At the transition-state theory on r²SCAN+rVV10 level, the reaction [C5H6O2]H* + AlMe2(OiPr) → [C5H6O2]AlMe(OiPr)* + CH4 (AlMe2(OiPr) = isopropoxodimethylaluminium) at a full inhibitor layer of acetylacetone (enol) (bound by Hacac → C5H7O2* + ½ H2; 2.5 per nm²) on Ru (0001), bare (1.57 nm² cell, gas at 10 Pa) (remark: not checked against measurements; with estimated vibrations) shows a log10 of the net rate per site in s⁻¹ at 150 °C, ignoring competing reactions of -5.4, a log10 of the net rate per site in s⁻¹ at 250 °C, ignoring competing reactions of -2.4 and a log10 of the net rate per site in s⁻¹ at 350 °C, ignoring competing reactions of -2.2.

According to transition-state theory on r²SCAN+rVV10, the reaction Si-H* + MoCl5 → Si-MoCl4* + HCl on (101) face of α-cristobalite (SiO2) bearing 4.9 silicon–hydrogen bonds per square nanometer (1.63 nm² cell, gas at 10 Pa) (remark: this method missed its lab check on sticking probabilities; with estimated vibrations) has a log10 of the net rate per site in s⁻¹ at 150 °C, ignoring competing reactions of -11.0, a log10 of the net rate per site in s⁻¹ at 250 °C, ignoring competing reactions of -9.1, a log10 of the net rate per site in s⁻¹ at 350 °C, ignoring competing reactions of -7.7 and a log10 of the net rate per site in s⁻¹ at 450 °C, ignoring competing reactions of -6.8.